First-principles data

HoPtSi (space group Pnma) by r2SCAN meta-GGA → mean density of states in a window of roughly ±0.4 eV centred on E_F 0.770 states/eV per atom, near-E_F spin polarization -50.13 %, largest on-site spin moment 3.820 μ_B